DFT results

At the r²SCAN+rVV10 level, initially clean TiN(100) with 1.4 nm⁻² N exchanged for O (surface area of 0.71 nm² per cell) (remark: from a provisional projection) shows a mean O-Ti ICOHP (added O bonded to 5 Ti) of -2.35 eV and a mean O-Ti bond order ICOBI (added O bonded to 5 Ti) of 0.31.